DFT results

Calculations on a (111) superlattice composed of the perovskites SrTiO₃ and SrSnO₃ (alternating 3 and 1 cation layers, zero stress, space group C2/m, pseudocubic axes with a ≤ b ≤ c) with GGA-PBEsol (remark: the same calculation in r2SCAN+rVV10 missed its lab check; its symmetry isn't settled; omits the quantum motion that keeps real SrTiO3 non-polar) yield a frequency of the soft mode polarized along a of 101 1/cm, a wavenumber of the soft transverse optical phonon polarised along b of 72 1/cm, a soft TO mode frequency for E ∥ c of 72 1/cm, a proportion of the ionic dielectric response along a arising from the soft phonon of 0.23, a ratio of the soft-mode dielectric strength to the ionic permittivity along b of 0.61 and a soft-mode fraction of the ionic dielectric constant along c of 0.61.
With r2SCAN+rVV10, we obtain for the etch reaction ZnO(s) + 2 HCl(g) + 2 PEt3(g) → ZnCl2(PEt3)2(g) + H2O(g) of bulk ZnO in P63mc an energy change of the overall reaction per etched atom of -2.36 eV.
Calculations on Co on C's site in 4H-SiC in P63mc (on the 2a site with 4 Si neighbours at a mean 1.89 Å) with DD-RSH-CAM yield a minimum Co–C interatomic distance in charge state +3 of 2.05 Å, a distance of the Co atom from the lattice site, charge +3 of 1.43 Å, a minimum Co–Si interatomic distance in charge state +2 of 2.15 Å, a distance of the Co atom from the lattice site, charge +2 of 1.21 Å, a minimum Co–Si interatomic distance in charge state +1 of 2.09 Å and a distance of the Co atom from the lattice site, charge +1 of 1.15 Å.
With ωB97M-V//ωB97X-D3(BJ), we obtain for gaseous NiH⁺ (cation of: nickel monohydride) a spin multiplicity of the ground state of 3.
With r²SCAN, we obtain for TaN in No. 187 (structure type WC, uniaxial strain ⊥ (101̄0), laterally clamped) a normal stress σ along the in-plane [1̄21̄0] direction at the highest point of the stress-strain curve (σ > 0 in tension) of 18.4 GPa, an in-plane normal stress perpendicular to [1̄21̄0] at maximum stress (tension positive) of 10.1 GPa, a d_min(Ta–N) at peak stress (neighbor pairs of the unstrained lattice) of 2.24 Å and a longest Ta-N distance at maximum stress among pairs that are neighbours in the undeformed lattice of 2.56 Å.
Calculations on a single Ru adatom on W(110) with Sn in a quarter of its top layer with r2SCAN+rVV10 (remark: the added element's arrangement is assumed) yield a shortest distance to an W atom at the most stable adsorption site of 2.43 Å, a perpendicular height over the clean surface's highest atom, in the most favorable site of 1.18 Å, a Bader partial charge at the energetically preferred site of -0.61 e and an unsigned Hirshfeld spin moment of the adatom in its ground-state adsorption site of 0.52 μ_B.
With HSE06 on r2SCAN+rVV10 geometries, we obtain for Er-doped polar orthorhombic HfO₂ (Pca2₁) with Er on 6.25% of cation sites and charge-compensating vacancies on 1.56% of O sites (zero stress, one Hf₃₀Er₂O₆₃ SQS supercell, coherent switching path through the t-phase) (remark: the tetragonal structure is distorted; 4f levels left out) a calculated band gap (at the transition state) of 5.5 eV.
Calculations on the reaction PH2* + H* → PH* + H2(g) (elimination from an adsorbed fragment; the group's H leaves with the other site's H) at two neighbouring rebonded atoms at a step's foot (Si-PH2 and Si-H) on otherwise H-covered Si(001)-2×1 with rebonded SB steps (4.73 nm² cell) with rev-vdW-DF2//r2SCAN+rVV10 (remark: not checked against measurements; the saddle may be that of another motion) yield an activation energy barrier (Ea) of 2.31 eV.